Calculated properties

According to PBEsol, Hf2Mo3N5 (hafnium molybdenum nitride) [No. 139] has a mass density of 11.26 g/cc, an average nearest-neighbor distance of 2.131 Å, a lattice parameter a of 3.086 Å, a c of 22.14 Å and a ⟨d⟩ from the Mo site to its 6 NNs of 2.207 Å.
At the PW91 level, intermetallic PbBi [No. 123] shows an electronic density of states near the Fermi level (within about 0.2 eV) of 0.537 states/eV per atom.
According to PBEsol, AlZrTaC3 (aluminum zirconium tantalum carbide) [No. 12] (remark: doubtful: it includes the strain energy of another functional's geometry) has an energy per atom referenced to the Imm2 atomic arrangement of 12.30 meV per atom.
At the r2SCAN level, ZrRu3Si2Ge2 [Pm] (on the lattice of ZrPt3Si2Ge2) shows a calculated electronic band gap of 0.0 eV.